Calculated properties

LaNiSi (I41md)
functional: PET-OMat-S (machine-learned potential)
energy of formation: -0.72 eV/atom

Cd5S2Se2Te (Imm2)
functional: PET-OMAD-S (machine-learned potential)
energy of formation: -0.54 eV/atom

SbAs7S12 (Pm)
functional: DFT (LDA)
remark: doubtful: it includes the strain energy of another functional's geometry
energy of formation: -0.24 eV/atom

Al2Ga2PAs2Sb (P2)
functional: DFT (PBE)
energy of formation: -0.34 eV/atom

ScTi2N3 (Immm)
functional: PET-OMAD-S (machine-learned potential)
energy of formation: -2.01 eV/atom

CsCl-type FeAl
functional: PET-OMat-S (machine-learned potential)
energy of formation: -0.33 eV/atom
measured: formation enthalpy = -51.04 kJ/mol (298 K)

Be3ZnS2Te2 (R3m)
functional: DFT (PBEsol)
remark: doubtful: it includes the strain energy of another functional's geometry
energy of formation: -0.58 eV/atom

CoNiGeSi (Pmm2)
functional: SevenNet-0 (machine-learned potential)
energy of formation: -0.33 eV/atom